DFT results

Q: What does PBEsol give for NaGaIn2I6 [R-3]?
A: The lowest optical phonon at the zone centre (negative if imaginary) is 38.92 cm⁻¹.

Q: What does MS-PBEl give for VMo2 [Cmcm]?
A: The density of states within about 0.2 eV of the Fermi level is 0.549 states/eV per atom.

Q: What does PBEsol give for Zr2AuGa [P4/mmm]?
A: The volume is 18 Å³ per atom.

Task: estimate the EAM (force field) result for Ta7Mo [Cmmm] (-0.8% biaxial strain in the (010) plane).
Answer: volume 18 Å³ per atom

Q: What does PET-OMAD-S (machine-learned potential) give for Ba2CuAu [P6_3/mmc]?
A: The formation energy is -0.3 eV per atom.

Q: What does LDA (VWN) give for SrCu2Te2 [I4/mmm] (+2.4% uniaxial strain along [100], other dimensions held)?
A: The theoretical smallest direct gap is 0.315 eV.

Task: estimate the MS1 result for CaZr2Ag2 [I4/mmm].
Answer: density of states within about 0.2 eV of the Fermi level 1.109 states/eV per atom

Task: estimate the HSE06 result for Zn2Mg2SeTe3 [R3m] (on the lattice of Cd2Mg2SeTe3).
Answer: theoretical smallest direct gap 1.970 eV